clean Si(100)-p(2×2) (buckled dimers) + 0.8 HCl/nm², recoil ejection of SiCl from the surface, 9.184 eV of recoil energy imparted along the outward normal to the entire SiCl moiety, attached via 3 Si–Si bonds with its Si lying 1.94 Å beneath the topmost atom, 1.18 nm² simulation cell, 0 K, single run by r2SCAN molecular dynamics → potential energy gain after 126.62 fs 6.91 eV, potential energy gain after 170.62 fs 7.16 eV, potential energy gain after 234.42 fs 7.58 eV
structurally rearranged model of a-Si₃N₄ with F and NH species, recoil ejection of SiF from the surface, single trajectory, recoil energy 16.52 eV, whole SiF group kicked along the outward surface normal, 3 Si–N bonds to the surface, group's Si atom 1.49 Å below the topmost atom, 1.16 nm² cell, 0 K by r2SCAN molecular dynamics (remark: a learned potential made the glass) → potential energy gain after 81.41 fs 12.76 eV, potential energy gain after 103.91 fs 13.04 eV
bare W(100), one impact of a neutral 25 eV He atom, incident along the normal, on a line that passes 1.46 Å from W at the top and 1.59 Å from W at the top, slab at 0 K, depths below the host's highest atom, negative above it by r2SCAN molecular dynamics (remark: one trajectory, not a mean) → potential energy gain after 0.4 fs 0.06 eV, potential energy gain after 2.3 fs 0.22 eV, potential energy gain after 4.1 fs 0.62 eV, potential energy gain after 6.1 fs 1.63 eV, potential energy gain after 8 fs 4.34 eV, potential energy gain after 10.2 fs 7.32 eV
bare (111) face of Pt, one impact of a neutral 6.8 eV Xe atom, impact at 45° to the surface normal on a slab at 0 K, incoming line at perpendicular distances of 0.89 and 1.11 Å from two uppermost Pt atoms, depth positive below the highest host atom and negative above by r2SCAN molecular dynamics (remark: one trajectory, not a mean) → potential energy gain after 1.3 fs -0.06 eV, potential energy gain after 24 fs -0.10 eV, potential energy gain after 44.4 fs -0.12 eV, potential energy gain after 64.8 fs 0.00 eV, potential energy gain after 85.6 fs 0.45 eV, potential energy gain after 107.9 fs 2.23 eV
bare (110) face of Cu, recoil ejection of Cu from the surface, kick 25° from the outward normal at a random open azimuth to the Cu atom, which has 7 Cu-Cu bonds to the surface and is outermost, 0.72 nm² cell at 0 K, one trajectory after a recoil of 6.516 eV by r2SCAN molecular dynamics → potential energy gain after 130.84 fs 3.98 eV, potential energy gain after 167.59 fs 4.23 eV